Calculated properties

DFT (PBE) gives orthorhombic YZr2Ni3Al3 (#44) (+2.4% biaxial (001) strain at constant perpendicular cell length) a nearest-neighbor distance averaged over all atoms of 2.629 Å, a shortest Ni–neighbor distance in the first coordination shell of 2.494 Å and a maximum distance from Ni to its first-shell neighbors of 2.843 Å.
PBE+D3 predicts that cubic CdMgGa4O8 (#216) (biaxially strained by +2% in the (001) plane) has an electron effective mass m* of 0.24 m_e.
optB88-vdW predicts that orthorhombic W2MoSi6 (#21) (under uniaxial strain of -1.5% in the [001] direction) has an atomic volume of 13.7 Å³ per atom.
DFT (PBE) predicts that a nanosheet of MoSeTe (under an in-plane biaxial strain of +1.5%) has an E(ε) − E(0) of 4.981 meV/atom and a mean in-plane 2D stress (positive = tensile) of 1.646 N/m.
SevenNet-l3i5 (machine-learned potential) predicts that tetragonal LaTiO2S (#123) has an atomic volume of 15.1 Å³ per atom.
B3LYP gives ZrGeSi4N8 (F-43m) a calculated electronic band gap of 4.77 eV.
WC predicts that GaScO3 (R3m) (remark: doubtful: it includes the strain energy of another functional's geometry) has a heat of formation of -2.51 eV per atom.
DFT (PBEsol) predicts that HfZrN (Cmmm) (-2.4% biaxial strain in the (100) plane, other dimensions held) has a density of states at the Fermi energy of 0.469 states/eV per atom, an E(ε) − E(0) of 29.78 meV/atom and an average of the two in-plane principal stresses (tension taken as positive) of -13.46 GPa.
rSCAN gives CoNiGeSi (Pm) (+1% uniaxial strain along [001]) a D(E) averaged from about 0.2 eV below to about 0.2 eV above EF of 0.340 states/eV per atom.
MS2 predicts that monoclinic PdNi3GeSi3 (#6) has a D(E) averaged from about 0.2 eV below to about 0.2 eV above EF of 0.262 states/eV per atom.
DFT (PBEsol) gives orthorhombic Mg5ZnO6 (#65) a reciprocal of the direction-averaged inverse hole effective mass of 0.823 m_e.
RPBE gives rock-salt zirconium(IV) carbide (under uniaxial strain of +4.5% in the [001] direction, other dimensions fixed) a D(E) averaged from about 0.2 eV below to about 0.2 eV above EF of 0.157 states/eV per atom, an avg. Fermi velocity vF of 5.526 10⁵ m/s, an E(ε) − E(0) of 31.23 meV/atom and a tension-positive uniaxial stress of 15.65 GPa.
DFT (r2SCAN) gives monoclinic Mn3Co2Ni7 (#10) a D(E) averaged from about 0.4 eV below to about 0.4 eV above EF of 0.697 states/eV per atom, a spin polarisation of the electronic states near the Fermi level of -32.84 % and a max. atomic spin moment ms of 3.399 μ_B.
DFT (PBEsol) predicts that trigonal HfZr3V2N6 (#164) (remark: doubtful) has a heat of formation of -1.35 eV per atom.
DFT (r2SCAN) gives rhombohedral Cd2Zn3S4Se (#160) (P = 1.5 GPa) an electron effective mass m* of 0.17 m_e.
DFT (r2SCAN) gives triclinic AgMnAsO4 (#2) a magnetic moment per atom of 0.00 Bohr magnetons per atom.
MACE-MPA-0 (machine-learned potential) gives hexagonal Pb3SeTe2 (#187) a heat of formation of -0.42 eV per atom.
LDA+U predicts that hexagonal WVSe2Te2 (#187) (FM spin arrangement) has a max. atomic spin moment ms of 1.373 μ_B.
r2SCAN+D3(BJ) gives monoclinic Pt4Se7Te (#8) an atomic volume of 21.3 Å³ per atom.
DFT (PBEsol) predicts that trigonal Al4PN2Sb (#156) has a D(E) averaged from about 0.2 eV below to about 0.2 eV above EF of 0.202 states/eV per atom.
DFT (PBEsol) predicts that trigonal AlB2P3 (#156) (remark: doubtful: the gap is so narrow that the bands may be crossed or inverted) has a calculated electronic band gap of 0.09 eV.
WC gives a sheet of FeSe (remark: doubtful) a vacuum work function of 4.41 eV.
DFT (r2SCAN) predicts that BAl2N3 (P3m1) has a static dielectric constant of 10.7.
DFT (PBEsol) predicts that orthorhombic KMgHBr2 (#47) has an isotropic aggregate VS of 2.311 km s⁻¹ and a Debye characteristic temperature from elastic data of 269.6 K.